DFT results

Calculations on the N-N pair (interstitial N) in cubic Cu [Fm-3m] (108-atom host supercell) with r²SCAN (remark: not checked against measurements; only an order of magnitude, with no vibrational entropy) yield a common logarithm of the equilibrium pair formation constant at 100 °C (pairs over the product of unbound solutes, each normalised per host atom, at infinite dilution) of 2.5 and a common logarithm of the equilibrium pair formation constant at 400 °C (pairs over the product of unbound solutes, each normalised per host atom, at infinite dilution) of 1.6.